DFT results

HSE06 (partly with r2SCAN force constants) + T-matrix and Boltzmann transport predicts that a Ge atom occupying a P lattice site in B3 AlP (charge -1, no free-carrier scattering, 1e20 defects/cm³) (remark: the same calculation in r2SCAN missed its lab check on dopants that give free carriers; the defect's scattering is probably a little low) has a lattice thermal conductivity at 300 K with defect scattering from force-constant changes only of 88.0 W m⁻¹ K⁻¹.

HSE06 (partly with r2SCAN force constants) + T-matrix and Boltzmann transport gives a Bi atom occupying a Mg lattice site in cubic MgO (Fm$\bar{3}$m, No. 225) (charge +1, no free-carrier scattering, 1e20 defects/cm³) (remark: the same calculation in r2SCAN missed its lab check on dopants that give free carriers; the defect's scattering is probably a little low) a lattice thermal conductivity κ$_L$ at 300 K for a boundary mean free path of 20 nm of 15.0 W m⁻¹ K⁻¹, a lattice thermal conductivity κ$_L$ at 300 K for a boundary mean free path of 100 nm of 21.5 W m⁻¹ K⁻¹ and a lattice thermal conductivity κ$_L$ at 300 K for a boundary mean free path of 1000 nm of 26.7 W m⁻¹ K⁻¹.

PBEsol (partly with r2SCAN force constants) + T-matrix and Boltzmann transport gives a substitutional Zn impurity in Si-I (charge -2, no free-carrier scattering, 1e20 defects/cm³) (remark: the same calculation in r2SCAN missed its lab check on dopants that give free carriers) a lattice thermal conductivity at 300 K with defect scattering from the mass difference only of 93.2 W m⁻¹ K⁻¹ and a lattice thermal conductivity at 300 K with defect scattering from force-constant changes only of 96.2 W m⁻¹ K⁻¹.

HSE06 (partly with r2SCAN force constants) + T-matrix and Boltzmann transport predicts that a Cd atom occupying a Si lattice site in 4H-SiC (4H polytype, hexagonal (h) Si site, charge -2, no free-carrier scattering, averaged over directions) (remark: the same calculation in r2SCAN missed its lab check on dopants that give free carriers; the defect's scattering is probably a little low; rough, as it's largely extrapolated to long waves; from a small supercell, whose images affect the defect strongly) has a κ$_L$ at 300 K with 1 × 10²¹ defects/cm³ of 57.2 W m⁻¹ K⁻¹.

r2SCAN + T-matrix and Boltzmann transport predicts that a vacancy on O's site in ZnInGaO4 (R3m) (ordered model, (1 Ga + 3 Zn)-coordinated O site, charge +2, no free-carrier scattering, 1e20 defects/cm³, averaged over directions) (remark: this method missed its lab check on dopants that give free carriers; the defect's scattering is probably a little low; the real, disordered material conducts heat much less well; a lower structure may have been missed; this charge state may not be the stable one) has a lattice thermal conductivity κ$_L$ at 300 K for a boundary mean free path of 20 nm of 4.71 W m⁻¹ K⁻¹, a lattice thermal conductivity κ$_L$ at 300 K for a boundary mean free path of 100 nm of 7.57 W m⁻¹ K⁻¹ and a lattice thermal conductivity κ$_L$ at 300 K for a boundary mean free path of 1000 nm of 12.4 W m⁻¹ K⁻¹.

PBEsol (partly with r2SCAN force constants) + T-matrix and Boltzmann transport predicts that O on N's site in beta-Si3N4 (P63/m) (2c (on the threefold axis) N site, charge -1, no free-carrier scattering, 1e20 defects/cm³, averaged over directions) (remark: the same calculation in r2SCAN missed its lab check on dopants that give free carriers; this method makes the pure crystal's conductivity far too high) has a lattice thermal conductivity at 300 K with defect scattering from the mass difference only of 162 W m⁻¹ K⁻¹.

r2SCAN + T-matrix and Boltzmann transport gives a vacancy on the As sublattice of ZB InAs (charge +3, no free-carrier scattering) (remark: this method missed its lab check on dopants that give free carriers; the defect's scattering is probably a little low; the host's gap nearly or wholly closes in this functional; a lower structure may have been missed; this charge state may not be the stable one) a κ$_L$ at 300 K with 1 × 10¹⁷ defects/cm³ of 24.0 W m⁻¹ K⁻¹, a lattice thermal conductivity κ$_L$ (300 K, 1e18 defects/cm³) of 22.7 W m⁻¹ K⁻¹, a lattice thermal conductivity κ$_l$ (300 K, 1e19 defects/cm³) of 16.8 W m⁻¹ K⁻¹, a k$_{ph}$ (300 K, defect conc. 1e20 cm⁻³) of 8.24 W m⁻¹ K⁻¹ and a κ$_L$ at 300 K with 1 × 10²¹ defects/cm³ of 3.21 W m⁻¹ K⁻¹.

PBEsol (partly with r2SCAN force constants) + T-matrix and Boltzmann transport predicts that a vacancy on the N sublattice of wurtzite AlN (P6$_3$mc, No. 186) (charge +3, no free-carrier scattering, 1e20 defects/cm³) (remark: the same calculation in r2SCAN missed its lab check on dopants that give free carriers; the defect's scattering is probably a little low; a lower structure may have been missed; this charge state may not be the stable one) has a lattice thermal conductivity perpendicular to the c axis at 300 K of 128 W m⁻¹ K⁻¹ and a c-axis lattice thermal conductivity κ$_L$ at 300 K of 121 W m⁻¹ K⁻¹.

PBEsol (partly with r2SCAN force constants) + T-matrix and Boltzmann transport gives a Ge atom occupying an Al lattice site in alpha-Al$_2$O$_3$ (charge -3, Ge relaxed off the site, no free-carrier scattering, 1e20 defects/cm³, averaged over directions) (remark: the same calculation in r2SCAN missed its lab check on dopants that give free carriers; may not be converged in the phonon mesh) a lattice thermal conductivity at 300 K with defect scattering from the mass difference only of 31.6 W m⁻¹ K⁻¹.

PBEsol (partly with r2SCAN force constants) + T-matrix and Boltzmann transport gives a Li atom occupying a Ga lattice site in beta-Ga$_2$O$_3$ (tetrahedral Ga site, charge -2, no free-carrier scattering, 1e20 defects/cm³, averaged over directions) (remark: the same calculation in r2SCAN missed its lab check on dopants that give free carriers; the change in the bonds probably reaches beyond the atoms calculated) a lattice thermal conductivity at 300 K with defect scattering from the mass difference only of 16.2 W m⁻¹ K⁻¹.

r2SCAN + T-matrix and Boltzmann transport gives a Ca atom occupying a Sn lattice site in rutile SnO$_2$ (P4$_2$/mnm, No. 136) (charge -2, no free-carrier scattering, averaged over directions) (remark: this method missed its lab check on dopants that give free carriers; the defect's scattering is probably a little low) a κ$_L$ at 300 K with 1 × 10¹⁷ defects/cm³ of 47.1 W m⁻¹ K⁻¹, a lattice thermal conductivity κ$_L$ (300 K, 1e18 defects/cm³) of 47.0 W m⁻¹ K⁻¹, a lattice thermal conductivity κ$_l$ (300 K, 1e19 defects/cm³) of 45.7 W m⁻¹ K⁻¹, a k$_{ph}$ (300 K, defect conc. 1e20 cm⁻³) of 37.7 W m⁻¹ K⁻¹ and a κ$_L$ at 300 K with 1 × 10²¹ defects/cm³ of 19.6 W m⁻¹ K⁻¹.

HSE06 (partly with r2SCAN force constants) + T-matrix and Boltzmann transport predicts that a Co atom occupying a Ga lattice site in hexagonal GaN (charge -1, 3 unpaired electrons, no free-carrier scattering, 1e20 defects/cm³) (remark: the same calculation in r2SCAN missed its lab check on dopants that give free carriers; the defect's scattering is probably a little low; leaves out scattering by the defect's spin or reorientation) has a lattice thermal conductivity perpendicular to the c axis at 300 K of 199 W m⁻¹ K⁻¹ and a c-axis lattice thermal conductivity κ$_L$ at 300 K of 194 W m⁻¹ K⁻¹.

PBEsol (partly with r2SCAN force constants) + T-matrix and Boltzmann transport predicts that Cu on Al's site in zinc-blende AlAs (F-43m) (charge -2, no free-carrier scattering, 1e20 defects/cm³) (remark: the same calculation in r2SCAN missed its lab check on dopants that give free carriers) has a lattice thermal conductivity at 300 K with defect scattering from the mass difference only of 54.6 W m⁻¹ K⁻¹.

PBEsol (partly with r2SCAN force constants) + T-matrix and Boltzmann transport predicts that Mg in an interstitial position in c-BN (charge +2, no free-carrier scattering) (remark: the same calculation in r2SCAN missed its lab check on dopants that give free carriers; the defect's scattering is probably a little low; from a small supercell, whose images affect the defect strongly) has a κ$_L$ at 300 K with 1 × 10¹⁷ defects/cm³ of 865 W m⁻¹ K⁻¹, a lattice thermal conductivity κ$_L$ (300 K, 1e18 defects/cm³) of 830 W m⁻¹ K⁻¹, a lattice thermal conductivity κ$_l$ (300 K, 1e19 defects/cm³) of 642 W m⁻¹ K⁻¹, a k$_{ph}$ (300 K, defect conc. 1e20 cm⁻³) of 304 W m⁻¹ K⁻¹ and a κ$_L$ at 300 K with 1 × 10²¹ defects/cm³ of 111 W m⁻¹ K⁻¹.

HSE06 (partly with r2SCAN force constants) + T-matrix and Boltzmann transport gives F in an interstitial position in cubic C (Fd$\bar{3}$m, No. 227) (neutral, 1 unpaired electron, 1e20 defects/cm³) (remark: the same calculation in r2SCAN missed its lab check; leaves out scattering by the defect's spin or reorientation; from a small supercell, whose images affect the defect strongly; rough, as an atom is too loosely held to be harmonic) a lattice thermal conductivity κ$_L$ at 300 K for a boundary mean free path of 20 nm of 68.9 W m⁻¹ K⁻¹, a lattice thermal conductivity κ$_L$ at 300 K for a boundary mean free path of 100 nm of 219 W m⁻¹ K⁻¹ and a lattice thermal conductivity κ$_L$ at 300 K for a boundary mean free path of 1000 nm of 560 W m⁻¹ K⁻¹.

HSE06 (partly with r2SCAN force constants) + T-matrix and Boltzmann transport predicts that H in an interstitial position in c-BP (charge -1, no free-carrier scattering) (remark: the same calculation in r2SCAN missed its lab check on dopants that give free carriers; from a small supercell, whose images affect the defect strongly) has a κ$_L$ at 300 K with 1 × 10¹⁷ defects/cm³ of 535 W m⁻¹ K⁻¹, a lattice thermal conductivity κ$_L$ (300 K, 1e18 defects/cm³) of 525 W m⁻¹ K⁻¹, a lattice thermal conductivity κ$_l$ (300 K, 1e19 defects/cm³) of 468 W m⁻¹ K⁻¹, a k$_{ph}$ (300 K, defect conc. 1e20 cm⁻³) of 324 W m⁻¹ K⁻¹ and a κ$_L$ at 300 K with 1 × 10²¹ defects/cm³ of 175 W m⁻¹ K⁻¹.

r2SCAN + T-matrix and Boltzmann transport predicts that F on P's site in zinc-blende GaP (F-43m) (charge +2, F relaxed off the site, no free-carrier scattering, 1e20 defects/cm³) (remark: this method missed its lab check on dopants that give free carriers; the defect's scattering is probably a little low) has a lattice thermal conductivity at 300 K with defect scattering from force-constant changes only of 28.7 W m⁻¹ K⁻¹.

r2SCAN + T-matrix and Boltzmann transport gives a Fe atom occupying an In lattice site in zinc-blende InP (F$\bar{4}$3m, No. 216) (charge -1, 4 unpaired electrons, no free-carrier scattering, 1e20 defects/cm³) (remark: this method missed its lab check on dopants that give free carriers; the defect's scattering is probably a little low; leaves out scattering by the defect's spin or reorientation) a lattice thermal conductivity at 300 K with defect scattering from force-constant changes only of 48.1 W m⁻¹ K⁻¹.

r2SCAN + T-matrix and Boltzmann transport gives a Mg atom occupying a Be lattice site in wurtzite BeO (neutral, 1e20 defects/cm³) (remark: this method missed its lab check) a lattice thermal conductivity perpendicular to the c axis at 300 K of 198 W m⁻¹ K⁻¹ and a c-axis lattice thermal conductivity κ$_L$ at 300 K of 203 W m⁻¹ K⁻¹.